Computed values

Formula  Symmetry  Functional  Enthalpy of formation [eV/atom]
Pd₅Zn₂As  Pbam, no. 55  DFT (r2SCAN)  -0.5
MgTiZn₂  P4/mmm, no. 123  DFT (r2SCAN)  -0.2
Zr₂AlGe₃  Amm2, no. 38  DFT (r2SCAN)  -0.6
Hf₂Pd₂Sn  P4/mbm, no. 127  DFT (r2SCAN)  -0.7
C₁₄H₁₁NO  P1̄, no. 2  r²SCAN+rVV10  -0.1
C₁₆H₁₁BrI₂Te  P1̄, no. 2  r²SCAN+rVV10  0.1
SnSbSe₄  P2/m, no. 10  r²SCAN+rVV10  -0.3
RaTe₂  C2/c, no. 15  r²SCAN+rVV10  -1.3
lanthanum tungsten nitride  Ama2, no. 40  DFT (r2SCAN)  -1.2
Ca₂MgIr₃  P6₃/mmc, no. 194  DFT (r2SCAN)  -0.5
Tl3VBr6  P21/c  r²SCAN+U+rVV10  -1.0
BaCo2(P2O7)2  P-1  r²SCAN+U  -2.3
AcPa₉O₂₀  P1̄, no. 2  DFT (r2SCAN)  -3.9
Ca₂TiNbN₄  P2/m, no. 10  DFT (r2SCAN)  -1.5
Bi₂TiO₅  Cmcm, no. 63  DFT (r2SCAN)  -2.0
SrCaAg  C2/m, no. 12  DFT (r2SCAN)  -0.2